DFT results

formula & space group & case & theory & remark & result \\
\hline
AlFe$_2$Mn & I4/mmm, No. 139 & germanium-for-aluminum substitution, 1 of 8 replaced & r2SCAN & doubtful: the moment doesn't fit the electron count, so bands are partly filled on this k-mesh & total magnetization of the cell 2.104 μ_B; highest spin moment of any atom 3.193 μ_B \\
(001)-oriented CrNb$_4$N$_5$ surface & I4/m, No. 87 & 4.3 Å thick film & r2SCAN & - & mean density of states in a window of roughly ±0.2 eV centred on E$_F$ 0.381 states/eV per atom; spin polarisation in the vicinity of the Fermi level -4.19 %; highest spin moment of any atom 3.102 μ_B \\
(001)-oriented Zn$_2$NiPt$_6$ surface & Fmmm, No. 69 & 11.7 Å thick film & HSE06 & - & theoretical band gap 0.0 eV \\
Mg4IrCu3 & P4/mmm & neutral Cu-on-Ir antisite, 32-atom cell, from the pure elements & PBEsol & - & ΔE$_f$ 0.5 eV \\
CaNiAgGe & P4/nmm & (100) surface, 3.9 Å film & PBEsol+DMFT & - & theoretical band gap 0.0 eV \\
Co$_7$Ta & Fm$\bar{3}$m, No. 225 & neutral cobalt-on-tantalum antisite, cell size N$_{atoms}$ = 32 & r2SCAN & - & mean density of states in a window of roughly ±0.4 eV centred on E$_F$ 0.760 states/eV per atom; spin polarisation in the vicinity of the Fermi level -62.56 %; total magnetization of the cell 44.85 μ_B; highest spin moment of any atom 2.079 μ_B \\
(001)-oriented SnNbHf surface & I4/mmm, No. 139 & 22.7 Å thick film & LDA & - & mean density of states in a window of roughly ±0.2 eV centred on E$_F$ 0.520 states/eV per atom \\
(110)-oriented MgBaGe surface & P2$_1$3, No. 198 & 10.2 Å thick film & r2SCAN & - & CBM depth below vacuum 2.0 eV \\
(10$\bar{1}$0)-oriented SnRh$_2$Y surface & P6$_3$/mmc, No. 194 & 3.8 Å thick film & HSE06 & - & workfunction 3.4 eV \\
(111)-oriented WCs2Br6 surface & #225 & 12.2 Å thick film & LDA+SOC & doubtful: it includes the strain energy of another functional's geometry & surface energy per unit area 0.1 J/m² \\
Hf$_2$Ge & I4/mcm, No. 140 & - & SCAN & doubtful: it includes the strain energy of another functional's geometry & formation energy from the elements -0.7 eV/atom \\
(010)-oriented AlGa$_3$InSb$_5$ surface & Cm, No. 8 & 6.6 Å thick film & HISS+SOC & - & theoretical band gap 0.7 eV \\
Al$_6$AsP$_5$ & Cm, No. 8 & - & LDA & - & theoretical maximum gap around the Fermi energy 1.471 eV; theoretical gap between the highest occupied and lowest unoccupied levels 1.471 eV \\
wolframite-type magnesium wolframate & P2/c, No. 13 & rhodium-for-tungsten substitution, 1 of 8 replaced & r2SCAN+rVV10 & - & total magnetization of the cell 3 μ_B; highest spin moment of any atom 1.049 μ_B \\
La4NiPdN4 & Cmmm & - & rSCAN & doubtful: it includes the strain energy of another functional's geometry & formation energy from the elements -1.3 eV/atom \\
Ba2Bi5As & Cm & - & GAM & doubtful: it includes the strain energy of another functional's geometry & formation energy from the elements -0.3 eV/atom \\
(100)-oriented Nb$_2$Zr$_3$N$_5$ surface & C2/m, No. 12 & 4.6 Å thick film & r2SCAN+D3(BJ)-ATM+SOC & doubtful: it includes the strain energy of another functional's geometry & surface energy per unit area 2.8 J/m² \\
(100)-oriented GaIn$_4$P$_4$As surface & I$\bar{4}$m2, No. 119 & 6.2 Å thick film & PET-MAD-S 1.6 (machine-learned potential) & - & surface energy per unit area 0.8 J/m² \\
Nb$_3$Ca$_2$O$_8$ & C2/m, No. 12 & antimony-for-niobium substitution (site 2 of 2), 1 of 6 replaced & r2SCAN & doubtful & substitution energy E$_{sub}$ 4.3 eV \\
Mo$_8$P$_5$ & Pm, No. 6 & neutral vacancy on the molybdenum sublattice (site 5 of 8), cell size N$_{atoms}$ = 26 & HSEsol & - & mean density of states in a window of roughly ±0.4 eV centred on E$_F$ 0.438 states/eV per atom \\
Nb$_3$Ti$_4$N$_7$ & C2/m, No. 12 & neutral vacancy on the titanium sublattice (site 2 of 2), cell size N$_{atoms}$ = 42 & PBEsol & - & mean density of states in a window of roughly ±0.4 eV centred on E$_F$ 0.386 states/eV per atom \\
CaSb2F12 & C2 & - & SevenNet-l3i5+D3(BJ) (machine-learned potential) & - & G$_{VRH}$ 8.10 GPa; E$_{VRH}$ 20.37 GPa; VRH Poisson's ratio 0.258 \\
ordered Ge$_{0.4}$Si$_{0.6}$C & Imm2, No. 44 & nanosheet, 2 monolayers & r2SCAN+rVV10 & - & mean density of states in a window of roughly ±0.2 eV centred on E$_F$ 0.133 states/eV per atom \\
Cr$_4$W & I4/m, No. 87 & - & r2SCAN & - & mean density of states in a window of roughly ±0.4 eV centred on E$_F$ 0.659 states/eV per atom \\